PBEsol on r2SCAN+rVV10 geometries run on O vacancy at the 180° domain wall on (101̄0) in wurtzite ZnO, IDB* zigzag inversion boundary, net charge 0 on the defect, defect density on the wall 1 per 101 Å², wall moving as a whole flat front (remark: not checked against measurements) finished: barrier for the wall to step through the defect (easier direction) = 1.385 eV, barrier for the wall to step through the defect (harder direction) = 1.410 eV, highest overall climb for the wall to pass the defect (easier direction) = 1.547 eV, highest overall climb for the wall to pass the defect (harder direction) = 1.548 eV, barrier for the same area of wall without the defect = 1.460 eV
LDA on r2SCAN+rVV10 geometries run on Sm-for-Hf substitution at the (010)-plane 180° ferroelectric domain wall in o-phase (Pca2_1) Hf₀.₅Zr₀.₅O₂, for a defect in the -1 charge state at (0, 0, 0) of the nonpolar parent cell, one per 53 Å² of wall, cation layers alternating along c, tetragonal distortion inverted, polar layers in registry, Pbca-like wall advancing as O moves through the cation plane (remark: not checked against measurements; uncorrected for its images' field, which can attract the wall) finished: barrier for the wall to step through the defect (easier direction) = 0.773 eV, barrier for the wall to step through the defect (harder direction) = 0.840 eV, highest overall climb for the wall to pass the defect (easier direction) = 0.855 eV, highest overall climb for the wall to pass the defect (harder direction) = 0.905 eV
LDA on r2SCAN+rVV10 geometries run on vacancy on the O sublattice at the 180° ferroelectric domain wall on (110) in polar orthorhombic (Pca2₁) Hf₀.₅Zr₀.₅O₂, with the tetragonal pattern reversed and the polar layers in register, cations ordered in planes that alternate along c, charge 0, defect at (0.25, 0.75, 0.25) of the non-polar parent's cell, 3-fold O site, one defect per 74 Å² of wall, wall moving with oxygen crossing the cation plane (remark: not checked against measurements; depends on the cell's width) finished: barrier for the wall to step through the defect (easier direction) = 0.221 eV, barrier for the wall to step through the defect (harder direction) = 0.454 eV, highest overall climb for the wall to pass the defect (easier direction) = 0.549 eV, highest overall climb for the wall to pass the defect (harder direction) = 0.550 eV, barrier for the same area of wall without the defect = 0.257 eV
r2SCAN on r2SCAN+rVV10 geometries run on Al vacancy at the 180° domain wall on (213̄0) in wurtzite AlN, stepped IDB* (a kink each 2½ cells), propagating through movement of those kinks, net defect charge -3, one defect in each 82 Å² of wall (remark: not checked against measurements; a lower path may be missing; uncorrected for its images' field, which can attract the wall) finished: barrier for the wall to step through the defect (easier direction) = 0.289 eV, barrier for the wall to step through the defect (harder direction) = 0.299 eV, highest overall climb for the wall to pass the defect (easier direction) = 1.618 eV, highest overall climb for the wall to pass the defect (harder direction) = 1.823 eV
LDA on r2SCAN+rVV10 geometries run on La in place of Zr at the 180° domain wall on (010) in polar orthorhombic (Pca21) ZrO2, with the tetragonal pattern reversed and the polar layers in register, which is locally Pbca, charge -1, defect at (0, 0, 0) of the non-polar parent's cell, one defect per 54 Å² of wall, wall moving with oxygen crossing the cation plane (remark: not checked against measurements; uncorrected for its images' field, which can attract the wall) finished: barrier for the wall to step through the defect (easier direction) = 0.649 eV, barrier for the wall to step through the defect (harder direction) = 0.732 eV, highest overall climb for the wall to pass the defect (easier direction) = 0.786 eV, highest overall climb for the wall to pass the defect (harder direction) = 0.857 eV
PBEsol on r2SCAN+rVV10 geometries run on Al substituting for Ti at the 180° domain wall on (100) in tetragonal PbTiO₃, strained to match SrTiO₃ in a and b, defect carrying charge -1 at (0.5, 0.5, 0.5) in units of the non-polar parent's lattice vectors, sheet density of one defect per 65 Å² of wall, wall translated with a flat profile (remark: not checked against measurements; uncorrected for its images' field, which can attract the wall) finished: barrier for the wall to step through the defect (easier direction) = 0.205 eV, barrier for the wall to step through the defect (harder direction) = 0.205 eV, highest overall climb for the wall to pass the defect (easier direction) = 0.438 eV, highest overall climb for the wall to pass the defect (harder direction) = 0.439 eV
PBEsol on r2SCAN+rVV10 geometries run on vacancy on the O sublattice at the 180° ferroelectric domain wall on (010) in polar orthorhombic (Pca2₁) HfO₂, with the tetragonal pattern reversed and the polar layers in register, which is locally Pbca, charge +2, defect at (0.25, 0.75, 0.25) of the non-polar parent's cell, 3-fold O site, one defect per 53 Å² of wall, wall moving with oxygen staying in its cation tetrahedron (remark: not checked against measurements; the top may be too high, as the path runs back on itself; uncorrected for its images' field, which can attract the wall) finished: barrier for the wall to step through the defect (easier direction) = 0.568 eV, barrier for the wall to step through the defect (harder direction) = 0.656 eV, highest overall climb for the wall to pass the defect (easier direction) = 1.980 eV, highest overall climb for the wall to pass the defect (harder direction) = 1.980 eV
r2SCAN+rVV10 run on substitutional Be on the Al site at the 180° domain wall lying in the (213̄0) plane of wurtzite AlN, stepped IDB* (a kink each 2½ cells), propagating through movement of those kinks, net defect charge -1, one defect in each 82 Å² of wall (remark: not checked against measurements; uncorrected for its images' field, which can attract the wall) finished: barrier for the wall to step through the defect (easier direction) = 0.910 eV, barrier for the wall to step through the defect (harder direction) = 0.911 eV, highest overall climb for the wall to pass the defect (easier direction) = 1.180 eV, highest overall climb for the wall to pass the defect (harder direction) = 1.203 eV
PBEsol on r2SCAN+rVV10 geometries run on proton bound to O at the 180° domain wall on (100) in tetragonal PbTiO3, strained to match SrTiO₃ in a and b, defect carrying charge +1 at (0.5, 0.5, 0) in units of the non-polar parent's lattice vectors, sheet density of one defect per 65 Å² of wall, wall translated with a flat profile (remark: not checked against measurements; the path didn't fully converge; the true top may be higher; uncorrected for its images' field, which can attract the wall) finished: barrier for the wall to step through the defect (easier direction) = 0.164 eV, barrier for the wall to step through the defect (harder direction) = 0.164 eV, highest overall climb for the wall to pass the defect (easier direction) = 0.467 eV, highest overall climb for the wall to pass the defect (harder direction) = 0.468 eV
PBEsol on r2SCAN+rVV10 geometries run on Si-for-Hf substitution at the (010)-plane 180° ferroelectric domain wall in o-phase (Pca2_1) HfO₂, tetragonal order reversed and polar layers in registry across the DW (local Pbca structure), defect charge 0, site (0, 0, 0) of the nonpolar reference cell, 1 defect/53 Å² of DW, DW propagation by O displacement across the cation plane (remark: not checked against measurements) finished: barrier for the wall to step through the defect (easier direction) = 0.413 eV, barrier for the wall to step through the defect (harder direction) = 0.793 eV, highest overall climb for the wall to pass the defect (easier direction) = 1.151 eV, highest overall climb for the wall to pass the defect (harder direction) = 1.161 eV, barrier for the same area of wall without the defect = 0.806 eV
LDA on r2SCAN+rVV10 geometries run on Sr-for-Zr substitution at the (010)-plane 180° ferroelectric domain wall in o-phase (Pca2_1) ZrO₂, tetragonal order retained and polar layers in registry across the DW, defect charge -2, site (0, 0, 0) of the nonpolar reference cell, 1 defect/54 Å² of DW, DW propagation by intra-tetrahedral O displacement (remark: not checked against measurements; the periodic cell distorts the wall's potential step; the wall slides freely from some places; uncorrected for its images' field, which can attract the wall) finished: barrier for the wall to step through the defect (easier direction) = 0.069 eV, barrier for the wall to step through the defect (harder direction) = 0.158 eV, highest overall climb for the wall to pass the defect (easier direction) = 0.443 eV, highest overall climb for the wall to pass the defect (harder direction) = 0.482 eV
r2SCAN on r2SCAN+rVV10 geometries run on Y-for-Zr substitution at the (100)-plane 180° ferroelectric domain wall in o-phase (Pca2_1) ZrO₂, tetragonal order retained and polar layers in registry across the DW, defect charge -1, site (0, 0, 0) of the nonpolar reference cell, 1 defect/51 Å² of DW, DW propagation by intra-tetrahedral O displacement (remark: not checked against measurements; the fixed cell favours places midway through a step; depends on the cell's width; uncorrected for its images' field, which can attract the wall) finished: barrier for the wall to step through the defect (easier direction) = 0.016 eV, barrier for the wall to step through the defect (harder direction) = 0.018 eV, highest overall climb for the wall to pass the defect (easier direction) = 0.245 eV, highest overall climb for the wall to pass the defect (harder direction) = 0.250 eV
r2SCAN on r2SCAN+rVV10 geometries run on paired Si_Al and C_N substituents at the 180° DW on (213̄0) in wz-AlN, array of kinks spaced 2.5 cells apart on an IDB*, wall moves as the kinks move, defect of charge 0 with its members at (0.333, 0.667, 0) and (0.333, 0.667, -0.5) of the non-polar parent cell, wall area 82 Å²/defect (remark: not checked against measurements) finished: barrier for the wall to step through the defect (easier direction) = 0.506 eV, barrier for the wall to step through the defect (harder direction) = 1.237 eV, highest overall climb for the wall to pass the defect (easier direction) = 1.208 eV, highest overall climb for the wall to pass the defect (harder direction) = 2.038 eV, barrier for the same area of wall without the defect = 1.027 eV
r2SCAN on r2SCAN+rVV10 geometries run on Zr substituting for Ti at the 180° domain wall on (100) in tetragonal PbTiO₃, strained to match SrTiO₃ in a and b, defect carrying charge 0 at (0.5, 0.5, 0.5) in units of the non-polar parent's lattice vectors, sheet density of one defect per 65 Å² of wall, wall translated with a flat profile (remark: not checked against measurements) finished: barrier for the wall to step through the defect (easier direction) = 0.234 eV, barrier for the wall to step through the defect (harder direction) = 0.234 eV, highest overall climb for the wall to pass the defect (easier direction) = 0.408 eV, highest overall climb for the wall to pass the defect (harder direction) = 0.409 eV, barrier for the same area of wall without the defect = 0.331 eV
r2SCAN on r2SCAN+rVV10 geometries run on Mg_Zn + V_O complex at the (213̄0)-plane 180° domain wall in wurtzite ZnO, array of kinks spaced 2.5 cells apart on an IDB*, wall moves as the kinks move, defect of charge 0 with its members at (0.333, 0.667, 0) and (0.333, 0.667, -0.5) of the non-polar parent cell, wall area 89 Å²/defect (remark: not checked against measurements) finished: barrier for the wall to step through the defect (easier direction) = 0.135 eV, barrier for the wall to step through the defect (harder direction) = 0.380 eV, highest overall climb for the wall to pass the defect (easier direction) = 0.587 eV, highest overall climb for the wall to pass the defect (harder direction) = 1.045 eV, barrier for the same area of wall without the defect = 0.486 eV
r2SCAN+rVV10 run on Y-for-Hf substitution at the (010)-plane 180° ferroelectric domain wall in o-phase (Pca2_1) Hf₀.₅Zr₀.₅O₂, with the tetragonal pattern reversed and the polar layers in register, which is locally Pbca, cations ordered in planes that alternate along c, at +1% biaxial strain across the polar axis, charge -1, defect at (0, 0, 0) of the non-polar parent's cell, one defect per 53 Å² of wall, wall moving with oxygen crossing the cation plane (remark: not checked against measurements; uncorrected for its images' field, which can attract the wall) finished: barrier for the wall to step through the defect (easier direction) = 0.857 eV, barrier for the wall to step through the defect (harder direction) = 0.886 eV, highest overall climb for the wall to pass the defect (easier direction) = 0.857 eV, highest overall climb for the wall to pass the defect (harder direction) = 0.886 eV
LDA on r2SCAN+rVV10 geometries run on Nb in place of Ti at the 180° domain wall on (100) in tetragonal BaTiO3, with a and b clamped to SrTiO3, charge +1, defect at (0.5, 0.5, 0.5) of the non-polar parent's cell, one defect per 65 Å² of wall, wall moving held flat (remark: not checked against measurements; uncorrected for its images' field, which can attract the wall; may not be converged with the cell's length) finished: barrier for the wall to step through the defect (easier direction) = 0.260 eV, barrier for the wall to step through the defect (harder direction) = 0.260 eV, highest overall climb for the wall to pass the defect (easier direction) = 0.353 eV, highest overall climb for the wall to pass the defect (harder direction) = 0.354 eV
r2SCAN+rVV10 run on Zr in place of Hf at the 180° domain wall on (010) in polar orthorhombic (Pca21) HfO2, with the tetragonal pattern kept and the polar layers in register, at +1% biaxial strain across the polar axis, charge 0, defect at (0, 0, 0) of the non-polar parent's cell, one defect per 53 Å² of wall, wall moving with oxygen staying in its cation tetrahedron (remark: not checked against measurements) finished: barrier for the wall to step through the defect (easier direction) = 0.262 eV, barrier for the wall to step through the defect (harder direction) = 0.291 eV, highest overall climb for the wall to pass the defect (easier direction) = 0.341 eV, highest overall climb for the wall to pass the defect (harder direction) = 0.343 eV, barrier for the same area of wall without the defect = 0.315 eV
HSE06 on r2SCAN+rVV10 geometries run on Sc substituting for Ti at the 180° domain wall on (100) in tetragonal PbTiO₃, strained to match SrTiO₃ in a and b, defect carrying charge -1 at (0.5, 0.5, 0.5) in units of the non-polar parent's lattice vectors, sheet density of one defect per 65 Å² of wall, wall translated with a flat profile (remark: not checked against measurements; uncorrected for its images' field, which can attract the wall; may not be converged with the cell's length) finished: barrier for the wall to step through the defect (easier direction) = 0.238 eV, barrier for the wall to step through the defect (harder direction) = 0.238 eV, highest overall climb for the wall to pass the defect (easier direction) = 0.530 eV, highest overall climb for the wall to pass the defect (harder direction) = 0.532 eV
PBEsol on r2SCAN+rVV10 geometries run on Ta in place of Hf paired with N in place of O at the 180° domain wall on (010) in polar orthorhombic (Pca21) HfO2, with the tetragonal pattern reversed and the polar layers in register, which is locally Pbca, charge 0, defect at (0, 0, 0) and (0.25, -0.25, -0.25) of the non-polar parent's cell, 3-fold O site, one defect per 53 Å² of wall, wall moving with oxygen crossing the cation plane (remark: not checked against measurements) finished: barrier for the wall to step through the defect (easier direction) = 0.819 eV, barrier for the wall to step through the defect (harder direction) = 1.150 eV, highest overall climb for the wall to pass the defect (easier direction) = 0.819 eV, highest overall climb for the wall to pass the defect (harder direction) = 1.198 eV, barrier for the same area of wall without the defect = 0.806 eV
PBEsol on r2SCAN+rVV10 geometries run on proton bound to O at the 180° domain wall on (11-20) in R3c LiNbO3, Y-type domain wall, defect charge +1, position (0.25, 0.625, 0.875) referred to the paraelectric parent's rhombohedral cell, one defect per 82 Å² in the wall plane (remark: not checked against measurements; the defect changes its form as the wall passes; uncorrected for its images' field, which can attract the wall) finished: barrier for the wall to step through the defect (easier direction) = 0.075 eV, barrier for the wall to step through the defect (harder direction) = 0.118 eV, highest overall climb for the wall to pass the defect (easier direction) = 0.637 eV, highest overall climb for the wall to pass the defect (harder direction) = 0.664 eV
PBEsol on r2SCAN+rVV10 geometries run on Y in place of Hf at the head-to-tail 90° domain wall on (011) in polar orthorhombic (Pca21) HfO2, a twin that exchanges b and c, by the operation (a,c,b), charge -1, defect at (0, 0, 0) of the non-polar parent's cell, one defect per 74 Å² of wall, wall moving with oxygen staying in its cation tetrahedron (remark: not checked against measurements; the periodic cell distorts the wall's potential step; uncorrected for its images' field, which can attract the wall) finished: barrier for the wall to step through the defect (easier direction) = 0.023 eV, barrier for the wall to step through the defect (harder direction) = 0.185 eV, highest overall climb for the wall to pass the defect (easier direction) = 0.244 eV, highest overall climb for the wall to pass the defect (harder direction) = 0.272 eV
LDA on r2SCAN+rVV10 geometries run on Hf substituting for Ti at the 180° domain wall on (100) in tetragonal PbTiO₃, strained to match SrTiO₃ in a and b, defect carrying charge 0 at (0.5, 0.5, 0.5) in units of the non-polar parent's lattice vectors, sheet density of one defect per 65 Å² of wall, wall translated with a flat profile (remark: not checked against measurements; may not be converged with the cell's length) finished: barrier for the wall to step through the defect (easier direction) = 0.250 eV, barrier for the wall to step through the defect (harder direction) = 0.251 eV, highest overall climb for the wall to pass the defect (easier direction) = 0.443 eV, highest overall climb for the wall to pass the defect (harder direction) = 0.444 eV, barrier for the same area of wall without the defect = 0.360 eV
LDA on r2SCAN+rVV10 geometries run on Gd-for-Hf substitution at the (100)-plane 180° ferroelectric domain wall in o-phase (Pca2_1) HfO₂, tetragonal order retained and polar layers in registry across the DW, defect charge -1, site (0, 0, 0) of the nonpolar reference cell, 1 defect/51 Å² of DW, DW propagation by intra-tetrahedral O displacement (remark: not checked against measurements; the fixed cell favours places midway through a step; depends on the cell's width; uncorrected for its images' field, which can attract the wall) finished: barrier for the wall to step through the defect (easier direction) = 0.041 eV, barrier for the wall to step through the defect (harder direction) = 0.042 eV, highest overall climb for the wall to pass the defect (easier direction) = 0.402 eV, highest overall climb for the wall to pass the defect (harder direction) = 0.406 eV
PBEsol on r2SCAN+rVV10 geometries run on N-for-O substitution at the (010)-plane 180° ferroelectric domain wall in o-phase (Pca2_1) Hf₀.₅Zr₀.₅O₂, with the tetragonal pattern reversed and the polar layers in register, which is locally Pbca, cations ordered in planes that alternate along c, at +1% biaxial strain across the polar axis, charge -1, defect at (0.25, 0.75, 0.25) of the non-polar parent's cell, 3-fold O site, one defect per 53 Å² of wall, wall moving with oxygen crossing the cation plane (remark: not checked against measurements; uncorrected for its images' field, which can attract the wall) finished: barrier for the wall to step through the defect (easier direction) = 0.759 eV, barrier for the wall to step through the defect (harder direction) = 0.814 eV, highest overall climb for the wall to pass the defect (easier direction) = 0.817 eV, highest overall climb for the wall to pass the defect (harder direction) = 0.849 eV
r2SCAN+rVV10 run on H in place of O at the 180° domain wall on (010) in polar orthorhombic (Pca21) Hf0.5Zr0.5O2, with the tetragonal pattern reversed and the polar layers in register, which is locally Pbca, cations ordered in planes that alternate along c, charge +1, defect at (0.25, 0.25, 0.25) of the non-polar parent's cell, 4-fold O site, one defect per 53 Å² of wall, wall moving with oxygen crossing the cation plane (remark: not checked against measurements; uncorrected for its images' field, which can attract the wall) finished: barrier for the wall to step through the defect (easier direction) = 0.908 eV, barrier for the wall to step through the defect (harder direction) = 0.923 eV, highest overall climb for the wall to pass the defect (easier direction) = 0.945 eV, highest overall climb for the wall to pass the defect (harder direction) = 0.949 eV
LDA on r2SCAN+rVV10 geometries run on Ti-for-Zr substitution at the (010)-plane 180° ferroelectric domain wall in o-phase (Pca2_1) ZrO₂, tetragonal order reversed and polar layers in registry across the DW (local Pbca structure), defect charge 0, site (0, 0, 0) of the nonpolar reference cell, 1 defect/54 Å² of DW, DW propagation by O displacement across the cation plane (remark: not checked against measurements) finished: barrier for the wall to step through the defect (easier direction) = 0.578 eV, barrier for the wall to step through the defect (harder direction) = 0.612 eV, highest overall climb for the wall to pass the defect (easier direction) = 0.738 eV, highest overall climb for the wall to pass the defect (harder direction) = 0.744 eV, barrier for the same area of wall without the defect = 0.690 eV
LDA on r2SCAN+rVV10 geometries run on C-for-Hf substitution at the (010)-plane 180° ferroelectric domain wall in o-phase (Pca2_1) Hf₀.₅Zr₀.₅O₂, for a defect in the 0 charge state at (0, 0, 0) of the nonpolar parent cell, one per 53 Å² of wall, cation layers alternating along c, tetragonal distortion inverted, polar layers in registry, Pbca-like wall advancing as O moves through the cation plane (remark: not checked against measurements) finished: barrier for the wall to step through the defect (easier direction) = 2.921 eV, barrier for the wall to step through the defect (harder direction) = 2.945 eV, highest overall climb for the wall to pass the defect (easier direction) = 2.984 eV, highest overall climb for the wall to pass the defect (harder direction) = 2.990 eV, barrier for the same area of wall without the defect = 0.766 eV
r2SCAN+rVV10 run on Ta_Li defect at the (112̄0) 180° domain wall in R3c LiNbO₃, Y-type domain wall, defect charge +4, position (0.25, 0.25, 0.25) referred to the paraelectric parent's rhombohedral cell, one defect per 82 Å² in the wall plane (remark: not checked against measurements; a well on the path isn't counted; uncorrected for its images' field, which can attract the wall) finished: barrier for the wall to step through the defect (easier direction) = 1.379 eV, barrier for the wall to step through the defect (harder direction) = 1.389 eV, highest overall climb for the wall to pass the defect (easier direction) = 1.434 eV, highest overall climb for the wall to pass the defect (harder direction) = 1.510 eV
r2SCAN+rVV10 run on Mg-for-Hf substitution at the (010)-plane 180° ferroelectric domain wall in o-phase (Pca2_1) Hf₀.₅Zr₀.₅O₂, for a defect in the -2 charge state at (0, 0, 0) of the nonpolar parent cell, one per 53 Å² of wall, cation layers alternating along c, tetragonal distortion inverted, polar layers in registry, Pbca-like wall advancing as O moves through the cation plane (remark: not checked against measurements; uncorrected for its images' field, which can attract the wall) finished: barrier for the wall to step through the defect (easier direction) = 0.854 eV, barrier for the wall to step through the defect (harder direction) = 0.911 eV, highest overall climb for the wall to pass the defect (easier direction) = 0.880 eV, highest overall climb for the wall to pass the defect (harder direction) = 0.911 eV
PBEsol on r2SCAN+rVV10 geometries run on substitutional Nb on the Ga site at the 180° domain wall lying in the (101̄0) plane of wurtzite GaN, IDB* zigzag inversion boundary, net charge +2 on the defect, defect density on the wall 1 per 99 Å², wall moving as a whole flat front (remark: not checked against measurements; uncorrected for its images' field, which can attract the wall) finished: barrier for the wall to step through the defect (easier direction) = 2.587 eV, barrier for the wall to step through the defect (harder direction) = 2.767 eV, highest overall climb for the wall to pass the defect (easier direction) = 3.505 eV, highest overall climb for the wall to pass the defect (harder direction) = 3.547 eV
r2SCAN on r2SCAN+rVV10 geometries run on W in place of Nb at the 180° domain wall on (11-20) in R3c LiNbO3, the Y wall, charge +1, defect at (0, 0, 0) of the non-polar parent's rhombohedral cell, one defect per 82 Å² of wall (remark: not checked against measurements; uncorrected for its images' field, which can attract the wall) finished: barrier for the wall to step through the defect (easier direction) = 0.225 eV, barrier for the wall to step through the defect (harder direction) = 0.227 eV, highest overall climb for the wall to pass the defect (easier direction) = 0.225 eV, highest overall climb for the wall to pass the defect (harder direction) = 0.227 eV